{"formula": "Au", "sg": "#225", "case": "H interstitial", "xc": "RPBE + defect scattering theory", "residual resistivity per atomic percent in the dilute limit [μΩ cm per at.%]": 1.29}
{"formula": "gaseous MoCp", "case": "name: (cyclopentadienyl)molybdenum", "xc": "ωB97M-V//ωB97X-D3(BJ)", "Mo 4d weight in the hole orbital created by vertical ionization [%]": 55, "C 2p weight in the hole orbital created by vertical ionization [%]": 38, "contribution from outside the free atoms' occupied shells to the orbital emptied by vertical ionisation [%]": 5, "√⟨r²⟩ of the orbital emptied upon vertical ionization [Å]": 1.9}
{"formula": "a parallel bilayer of WS2 in AbA BcB stacking", "case": "sites lettered from the bottom, anions in capitals", "xc": "rev-vdW-DF2", "remark": "not checked against measurements; sensitive to the choice of valence shells", "vdW gap d_vdW (atomic plane to atomic plane) [Å]": 3.052}
{"formula": "BBr3 adsorbed on hydroxylated α-Al2O3(0001), with 15.3 bridging OH per nm²", "case": "coverage 0.73 per nm², intact", "xc": "r2SCAN+rVV10", "remark": "a bond of the surface opens", "net QTAIM charge of the adsorbate [e]": 0.06, "change in vacuum level on adsorption [eV]": 1.31}
{"formula": "Si", "case": "B interstitial, charge 0, spin 1/2, about Cs symmetry, nucleus: Si with 4 Si at 2.32 to 2.35 Å, 6.67 Å from the atom with the most spin", "xc": "DD-PBE0 on HSE06 geometries", "remark": "this charge is never the stable one", "atomic spin population (Voronoi partitioning) [electrons]": 0.020}
{"formula": "the gas-phase ion-pair formation e⁻ + CNMe → NMe⁺ (rearranged) + C⁻ + e⁻", "case": "parent molecule: methyl isocyanide", "xc": "r2SCAN-D4//ωB97X-D3(BJ)", "remark": "not checked against measurements", "thermochemical threshold at 0 K [eV]": 14.61}
{"formula": "beta-Si3N4", "case": "substitutional Pt impurity at the Si site, M_tot = 1 μ_B at q = -1, M_tot = 0 μ_B at q = -2", "xc": "r2SCAN + one-dimensional multiphonon theory with HSE06 coupling", "remark": "the spin is unsure; other routes probably dominate; such values missed their lab check badly, and real capture can be far faster", "direct nonradiative multiphonon electron capture cross section at T = 300 K, initial charge state -1 [cm²]": 7.6e-24}
{"formula": "interstitial O2 in amorphous In-Zn-O (In:Zn = 5:1)", "case": "adjacent to a void, where the charge 0 state is a triplet O2 molecule with no metal bound to either O", "xc": "DD-PBE0", "remark": "a learned potential made the glass; not checked against measurements, and a related check on crystals missed; one site in one model; includes a lasting rearrangement of the glass", "E_CBM - E(0/-1) [eV]": 0.79, "E_CBM - E(-1/-2) [eV]": 0.69}
{"formula": "AlBr3 adsorbed on bare Cu(111)", "case": "coverage 1.14 per nm², intact", "xc": "vdW-DF2", "remark": "the same calculation in r2SCAN+rVV10 missed its lab check; counts from the monomer, though the vapour can be largely dimers", "energy of adsorption, negative when adsorption is favorable [eV]": -0.91}
{"formula": "MoOBr2 on Si-terminated hexagonal MoSi2(10-11)", "xc": "rev-vdW-DF2", "Mo–O bond length in the adsorbate [Å]": 2.02}
{"formula": "interstitial H near the interface in model 2 of a-SiO2 on a-InGaZnO4", "case": "depth of 4.0 Å in amorphous SiO2 from interface 2, 1 O neighbor(s) in charge state +1, 1 Si neighbor(s) in charge state -1", "xc": "DFT-HSE06", "remark": "one site in one model", "total spin magnetic moment (q = -1) [μB]": 0.00, "nearest-neighbor distance of the H atom, to Si, charge state -1 [Å]": 1.457, "IAO atomic charge of H for the defect in charge state -1 [e]": -0.18}
{"formula": "Cu2O(100) with 5.6 bridging OH per nm² (a model of copper's native oxide) versus amorphous SiO2 with 4.1 OH per nm²", "case": "initial uptake of tetrakis(dimethylamido)molybdenum with no inhibitor, precursor at 10 Pa", "xc": "transition-state theory on rev-vdW-DF2//r2SCAN+rVV10 (no better than guessing on published processes)", "remark": "this method missed its lab check on sticking probabilities; first steps on ideal surfaces, not a film's selectivity; one patch of a glass that a learned potential made; the slab has a lower form; this approach missed its lab check on selectivity; uptake on SiO2 may be too high", "orders of magnitude in uptake-rate ratio, oxidized Cu over SiO2, at 150 °C": -2.5, "orders of magnitude in uptake-rate ratio, oxidized Cu over SiO2, at 250 °C": -3.4, "orders of magnitude in uptake-rate ratio, oxidized Cu over SiO2, at 350 °C": -4.1}